First-principles data

Task: estimate the PET-OMAD-S (machine-learned potential) result for Zn2Y2Cu2As3P (Cm) (-1% biaxial strain in the (001) plane).
Answer: V/N 18.3 Å³ per atom

Q: What does r2SCAN+D3(BJ)-ATM give for rhombohedral Ca2MgSi3 (calcium magnesium silicide) (R-3m)?
A: The V/N is 19.5 Å³ per atom.

Task: estimate the r2SCAN+SOC result for Ba4P2O (Cmce) (+1% biaxial strain in the (001) plane).
Answer: V/N 32.2 Å³ per atom

Task: estimate the LDA result for hexagonal Mo5As2P3 (P-6m2).
Answer: V/N 14.6 Å³ per atom

Task: estimate the PBEsol result for monoclinic GaAlAg2Se2Te2 (C2).
Answer: V/N 26.9 Å³ per atom

Task: estimate the r²SCAN result for tetragonal LiFeF4 (lithium iron fluoride) (I-4).
Answer: V/N 24.7 Å³ per atom

Q: What does SevenNet-0 (machine-learned potential) give for monoclinic CdLi2SiSe2Te2 (C2)?
A: The V/N is 27.5 Å³ per atom.

Task: estimate the r²SCAN result for tetragonal SnCd2SiAs4 (I-42m).
Answer: V/N 26.1 Å³ per atom

Task: estimate the HISS result for Ni3AuSn2 (P-3m1).
Answer: V/N 14.4 Å³ per atom

Q: What does SevenNet-0 (machine-learned potential) give for monoclinic MgSF (C2/m)?
A: The V/N is 17.4 Å³ per atom.

Task: estimate the HSEsol+SOC result for hexagonal Pd-In compound PdIn (P63/mmc).
Answer: V/N 19.6 Å³ per atom

Q: What does PBEsol give for orthorhombic ScCoIr2B2 (scandium cobalt iridium boride) (Cccm) ((010) in-plane biaxial strain of +1%)?
A: The V/N is 12.0 Å³ per atom.